First-principles data

Li2ZnCl4 in Fd-3m by r2SCAN → elastic constant (C11) 51.1 GPa, elastic constant (C12) 28.6 GPa, elastic constant (C44) 23.6 GPa
sodium cobalt palladium oxide Na₄CoPd₃O₈ in C2/m, #12 by r2SCAN+U shifted to the HSE06 gap → calculated onset above band gap 0.17 eV, onset of direct absorption at 10 per μm 2.05 eV, efficiency of an ideal solar cell 0.5 μm thick by direct absorption 25.1 %
UO₂Br₂ (uranyl bromide) in Pnma, #62 by r2SCAN → electrons per atom (filled shells, Br 4p) 5.2, band centre from the valence band top (filled shells, Br 4p) -1.21 eV
sodium cadmium platinum oxide Na₂CdPt₂O₆ in C2/m, #12 by r2SCAN → volume 12.7 Å³ per atom
ZrSnBi intermetallic in P4/nmm, #129 by r2SCAN+rVV10 (remark: metallic, and in good metals electrons carry most of the heat) → bulk over shear modulus 1.57, longitudinal sound speed 4.21 km/s, transverse sound speed 2.47 km/s, mean sound speed 2.74 km/s, Debye temperature 280 K, minimum lattice thermal conductivity 0.60 W/(m K)
V₂CoPt₆ intermetallic in Fmmm, #69 by r2SCAN → formation energy -0.47 eV per atom
Sr2MgAg4Sn3 in P-4m2 by r2SCAN → unscreened plasma energy of free electrons 4.46 eV, least unscreened plasma energy over polarisations 4.17 eV, lowest plasmon 10.93 eV, plasmonic quality −ε1/ε2 at 633 nm 0.40, sunlight absorbed by an opaque piece 40 %, daylight through a 10 nm film 37 %
BaTi4(PO4)6 in R-3 by r2SCAN → bulk modulus 70 GPa